Computed values

| compound | space group | system | theory | remark | result |
|---|---|---|---|---|---|
| bare Cu(111) | - | reaction 2 CH3SO3* → C2H6SO3* + SO3* at a full inhibitor layer of methanesulfonic acid (bound by MeSO3H → CH3SO3* + ½ H2; 5.4 per nm²), 1.48 nm² cell | optB88-vdW//r2SCAN+rVV10 | r2SCAN+rVV10 missed its lab check on layers' densities and losses; other bonds change too; the products may lie far above their lowest places | reaction energy (to the adsorbed products) 0.86 eV |
| rutile TiO2 with 1 Mg for Ti and 1 O vacancy in 12 formula units | - | lowest arrangement found, stress-free, space group Pm, the ideal rutile cell's axes a ≤ b | PBEsol | not checked against measurements; undoped rutile TiO2 comes out much too soft; includes local shifts around the defects | mean polar displacement of Ti along a 0.000 Å; mean polar displacement of Ti along b 0.000 Å; mean polar displacement of Ti along c 0.088 Å |
| unsaturated Ga bond with As_2O back-bonds near the interface of Al2O3 on cation-terminated In0.5Ga0.5As(001) | - | 0.5 Å into the In0.5Ga0.5As from interface 1, the upper cation-terminated (001) face of In0.5Ga0.5As against Al2O3, total charge 0, reaction: Ga-H → bare Ga + H in a nearby bond | HISS | one path at one site in one model; the bonds that change differ from those named; not checked against measurements | forward barrier 1.97 eV |
| clean ruthenium (0001) surface | - | reaction Hf(MeCp)2Me(OMe) → Hf(MeCp)2(OMe)* + Me* (Hf(MeCp)2Me(OMe) = methoxo(methyl)bis(methylcyclopentadienyl)hafnium) at a full inhibitor layer of ethanol (bound by EtOH → C2H5O* + ½ H2; 5.7 per nm²), A = 1.57 nm², P = 10 Pa | transition-state theory on rev-vdW-DF2//r2SCAN+rVV10 | not checked against measurements; an unconfirmed saddle; the inhibitors move aside, over an unknown barrier; with estimated vibrations | log10 of the rate constant of the reaction from the adsorbed state in s⁻¹ (250 °C) -13.1 |
| zincblende gallium monophosphide | No. 216 | antimony incorporated on the gallium sublattice (Sb_{Ga}), Δμi = 0 for all elements, relative to the elemental phases | rev-vdW-DF2 with HSE06 band edges | not checked against measurements | formation energy with Fermi level in mid gap 3.02 eV; most stable charge with Fermi level in mid gap 1 e |
| α-quartz SiO2 | P3221 | V migration by the interstitial mechanism, path: the lowest for long-range travel along one line, charge +2 | HSE06 | the supercell may bias an open shell's anisotropy; not checked against measurements | slope of the migration barrier with tensile biaxial strain in the (001) plane -2 meV/%; slope of the migration barrier with tensile strain under uniaxial stress along [100] (minimum over orientations) -32 meV/%; slope of the migration barrier with tensile strain under uniaxial stress along [100] (maximum over orientations) 15 meV/% |
| H-terminated Si(110) (apart from the reaction site) | - | band of the antisymmetric N-H stretch of NH2 bonded to Si (one mode per cell) at the reacting site after the step NH3(g) → NH2* + H* (at two bonded surface atoms (bare Si and bare Si)), cell area 1.3 nm² | PBEsol | the product may have lower forms | harmonic wavenumber 3485 cm-1 |
| gas-phase reaction e + Rh(PF3)3 → PF3⁺ + Rh(PF3)2 + 2e | - | - | PBE0-D3(BJ)//ωB97X-D3(BJ) | not checked against measurements | thermochemical threshold energy at 0 K 12.59 eV |
| a-In–Ga–Zn–O with cation ratio In:Ga:Zn = 2:3:1 | - | Ga atom (bonded to 5 O; 3.21 Å from the defect) at an O vacancy holding one H (charge -1; as H on metal; the missing O was bonded to 1 In and 2 Ga; nearest metals Ga at 2.0 Å, In at 2.1 Å, Ga at 2.2 Å, Ga at 2.6 Å and Ga at 3.4 Å) | r²SCAN | not checked against measurements; a learned potential made the glass; it may ionize in a larger cell; metals trap two of the electrons, and in HSE06 such forms are almost never as stable as charge +1; without the cell's charged background, about 0.2 eV higher per unit of positive charge; with the core hole its sign may differ | initial-state Ga 1s binding-energy shift (relative to its element's mean in the defect-free film) -0.20 eV; initial-state Ga 1s binding-energy shift (relative to the same atom without the defect) 0.14 eV |
| a-Si3N4 with 4.3 NH2 sites and 4.3 NH sites per nm² of surface | - | C atom (in C6H10; bonded to 2 C, and to Si of the surface) of reacted 3-hexyne (inserted into a surface Si-N bond), areal coverage of 0.86 per square nanometer | HSE06 ΔSCF on r2SCAN+rVV10 geometries | not checked against measurements; one small patch, and a learned potential made the glass; the surface is metastable, as it has a lower form; other products may be lower | core-level C 1s binding-energy shift (relative to C bonded to 2 C in gaseous hexyne) -2.86 eV |
| p(2×2)-O/Ir(111) (0.25 ML, fcc hollow) | - | C atom (bonded to 2 H and 2 C; 4.1 Å above the adsorbate-free surface's top heavy atom) of intact adsorbed Ru(EtCp)2, areal coverage of 0.98 per square nanometer | r2SCAN ΔSCF on r2SCAN+rVV10 geometries | not checked against measurements; partly dissociated, with a bond stretched by over 18%; the hole is probably overscreened in this small cell; a charge-transfer final state, so the main line may lie higher | core-level C 1s binding-energy shift (relative to C bonded to 2 H and 2 C in gaseous Ru(EtCp)2, after adding the adsorbate-free surface's work function) 1.12 eV; final-state (screening) part of the C 1s shift (relative to C bonded to 2 H and 2 C in gaseous Ru(EtCp)2, after adding the adsorbate-free surface's work function) -0.88 eV |
| gaseous Ag(NH2) | - | - | PBE0-D3(BJ) | - | Ag-N distance (centre to ligand) 2.050 Å; intrinsic atomic orbital charge on the central Ag 0.46 e; Bader charge on the central Ag 0.39 e |
| gaseous ZnC10H15 in the saturated vapor over solid Zn2(C5Me5)2 | - | molecular crystal, space group P-1, 2 formula units per primitive cell | r2SCAN-D4//rev-vdW-DF2 | the same calculation in rev-vdW-DF2 missed its lab check on differences between like compounds; melting and decomposition are ignored; this method overstates metal-organics' vapor pressures, on average over tenfold; a very soft mode may overstate the entropy and pressure | mole fraction (at the temperature where the vapor pressure is 1 Torr) 3.3e-14 |
| monoclinic ZrO2 (P21/c) alloyed with Mg and Nb at 3.12% and 6.25% of the metal sites, respectively | - | unstressed, disorder represented by a single Zr29Nb2MgO64 quasirandom cell | LDA | not checked against measurements | shortest edge of the pseudocubic cell 5.068 Å; middle edge of the pseudocubic cell 5.165 Å; longest edge of the pseudocubic cell 5.231 Å |
| amorphous InGaZnO4 (a-InGaZnO4) | - | Zn atom (bonded to 5 O at 1.96 to 2.30 Å), pristine structure from quench run 3 | r²SCAN | such values missed their lab check; a learned potential made the glass | quadrupole coupling C_Q of ⁶⁷Zn 26.1 MHz; field-gradient asymmetry η 0.72 |
| free-standing hexagonal BN monolayer with one B atom replaced by Re | - | - | r2SCAN+rVV10 + spin-orbit coupling | such values missed their lab check | transition level above valence band (+1/0) 1.39 eV; transition level relative to the vacuum level (+1/0) -4.65 eV; transition level above valence band (0/-1) 4.54 eV; transition level relative to the vacuum level (0/-1) -1.50 eV |
| clean (001) surface of C54-type TiSi2 | - | reaction MoCl5 → MoCl4* + Cl* at a full inhibitor layer of pyridine (bound by pyridine → C5H4N* + H*; 3.8 per nm²), less one molecule per cell,, A = 1.57 nm², P = 10 Pa | transition-state theory on optB88-vdW//r2SCAN+rVV10 | not checked against measurements; other bonds change too; the inhibitors move aside, over an unknown barrier; the slab has a lower form; with estimated vibrations | log10 of the reverse rate constant in s⁻¹ (400 °C) 0.3 |
| 4H-SiC | P63mc | B on Si's site next to interstitial C, 4H polytype, charge +1, Cs symmetry, atom: the defect's C, with 1 B and 2 C as neighbours | r²SCAN | - | single-atom (Einstein) wavenumber (stiffest axis, with all other atoms held) 1076 cm-1; single-atom (Einstein) wavenumber (middle axis, with all other atoms held) 876 cm-1; single-atom (Einstein) wavenumber (softest axis, with all other atoms held) 662 cm-1 |
| Zn(CH3)2 + N2H4 → Zn(NH2NH)(CH3) + CH4 (gas-phase protonolysis) | - | - | transition-state theory with Eckart tunneling on CCSD(T)//ωB97X-D3(BJ) | the same calculation in ωB97M-V missed its lab check on rates; its basis overbinds saddles with such heavy atoms, so the barrier is probably too low | log10 of the rate constant in cm³ molecule⁻¹ s⁻¹ (100 °C, high-pressure limit) -26.3; log10 of the rate constant in cm³ molecule⁻¹ s⁻¹ (200 °C, high-pressure limit) -23.7; log10 of the rate constant in cm³ molecule⁻¹ s⁻¹ (300 °C, high-pressure limit) -21.9; log10 of the rate constant in cm³ molecule⁻¹ s⁻¹ (400 °C, high-pressure limit) -20.5 |
| amorphous In-Ga-O with In:Ga = 3:1 | - | In atom (neighbours O at 2.06, 2.06, 2.20, 2.22, 2.37 and 2.58 Å; nearest metal Ga at 3.05 Å; 4.5 Å from the defect) at an O vacancy (charge +1; the missing O was bonded to 3 In and 1 Ga; nearest metals Ga at 1.7 Å, In at 1.9 Å, In at 2.4 Å, In at 3.2 Å and Ga at 3.4 Å) | r²SCAN | not checked against measurements; a learned potential made the glass; it may ionize in a larger cell; this method's Ga and In couplings were 30 to 70% too small in two measured radicals; the isotropic part lacks core polarization; this form is never the stable one in HSE06 | isotropic ¹¹⁵In hyperfine coupling 174 MHz; principal ¹¹⁵In hyperfine value (smallest in size) 170 MHz; principal ¹¹⁵In hyperfine value (middle in size) 170 MHz; principal ¹¹⁵In hyperfine value (largest in size) 183 MHz |
| amorphous In2O3 | - | O atom (bonded to 3 In; 3.39 Å from the defect) at interstitial H (charge -1; as a hydroxyl; nearest metals In at 2.2 Å, In at 2.4 Å, In at 2.5 Å, In at 3.0 Å and In at 3.4 Å) | r²SCAN | such values missed their lab check; a learned potential made the glass; it may ionize in a larger cell; metals trap two of the electrons, and in HSE06 such forms are almost never as stable as charge +1 | quadrupole coupling C_Q of ¹⁷O 3.94 MHz; field-gradient asymmetry η 0.53 |
| aqueous-phase scission of the germanium–silicon bond in Ge(OH)3-SiH3 (a molecular model for SiGe) by the HF2⁻ ion | - | 3 added explicit waters, c(etchant) = 1 mol/L, along the associative path | LC-ωPBE-D3(BJ)/SMD//B3LYP-D4 | this method missed its lab check | Gibbs energy of the product complex relative to the separated reactants (25 °C) 4.8 kJ/mol |
| clean TiN(100) surface | - | reaction Mo(NtBu)2(NMe2)2 → Mo(NtBu)2(NMe2)* + NMe2* (Mo(NtBu)2(NMe2)2 = bis(tert-butylimido)bis(dimethylamido)molybdenum) at a full inhibitor layer of trimethoxy(propyl)silane (bound by Si(nPr)(OMe)3 → SiC5H13O2* + CH3O*; 1.7 per nm²), 1.78 nm² supercell | rev-vdW-DF2//r2SCAN+rVV10 | not checked against measurements; a product has no bond to the surface, and might desorb | reaction energy (from the separated reactants to the adsorbed products) 0.51 eV |
| gas-phase reaction Zn(vinyl)2 → Zn(vinyl) + vinyl | - | - | a collision-limit estimate on ωB97M(2)//PBE0-D3(BJ) | not checked against measurements | log10 of an upper bound on the high-pressure rate constant in s⁻¹ (200 °C) -19.7; log10 of an upper bound on the high-pressure rate constant in s⁻¹ (300 °C) -12.9; log10 of an upper bound on the high-pressure rate constant in s⁻¹ (400 °C) -8.2 |